formula  symmetry  system  functional  remark  result
Hf7VO16  P1  -  r2SCAN0  the magnetic order is undecided  net moment 0.0 μB per atom
RuW17Se36  Amm2  no spin  HSE06+D3  -  calculated band gap 0.1 eV
double perovskite Ca2AlTaO6  -  ion: Mn2+, site: Ca  r2SCAN+U, scaled to measurement  -  energy of Mn²⁺'s emission from r2SCAN+U 2.026 eV
Sm16IrZn7Sb32  I-42m, no. 121  -  r2SCAN+rVV10  -  volume 27 Å³ per atom
LiIrSn4(001) surface  I4/mcm, no. 140  -  PET-MAD  -  adsorption energy of whole H2O by a learned potential, which relaxed the structures -0.66 eV
Ca3Ag3Zn8(031) surface  Immm, no. 71  -  r2SCAN+rVV10  -  work function 3.4 eV
Ag5Hg4P8Cl5  C2/m  -  HSE06  -  calculated band gap 1.9 eV
L21 Ru2CrGe(331) surface  -  -  r2SCAN  -  surface energy 2.7 J/m²